CaMnAgGe2 (space group F222) was studied in optB88-vdW, where its density of states N(E) averaged over approximately EF ± 0.4 eV equals 0.481 states/eV per atom, its spin polarization around the Fermi energy equals -13.83 % and its maximum local spin moment equals 3.489 Bohr magnetons.